Am1 Cl1 I1 in Pnma, No. 62
functional: hybrid DFT (HSE06)
calculated E_gap: 2.11 eV

Tl3Tb2SbSe6 in C2/m
functional: hybrid DFT (HSE06)
remark: 4f levels left out
calculated E_gap: 1.03 eV

B3 H12 Na1 Zn1 in P2₁/c, No. 14
functional: hybrid DFT (HSE06)
calculated E_gap: 7.09 eV

Ga2 S2 Te2 Zn1 in P1, No. 1
functional: r2SCAN+rVV10
calculated E_gap: 1.92 eV

CsRbVS3 in C2/m
functional: hybrid DFT (HSE06)
calculated E_gap: 2.02 eV

RbTiIO6 in P312
functional: hybrid DFT (HSE06)
calculated E_gap: 3.76 eV

C₂₈H₁₆N₄O₂S₂ in P1̄, No. 2
functional: hybrid DFT (HSE06)
calculated E_gap: 0.75 eV

Al1 Fe1 H6 Na1 in P312, No. 149
functional: hybrid DFT (HSE06)
calculated E_gap: 3.51 eV

Ba4Th3PuN8 in R-3m
functional: hybrid DFT (HSE06)
calculated E_gap: 0.55 eV

K2 Mg2 P1 Sb1 in P4mm, No. 99
functional: r2SCAN+rVV10
calculated E_gap: 1.68 eV

Nb1 Ni1 Te2 in P2₁/c, No. 14
functional: hybrid DFT (HSE06)
calculated E_gap: 0.00 eV

Gd4Ga2O9 in P21/c
functional: hybrid DFT (HSE06)
calculated E_gap: 5.23 eV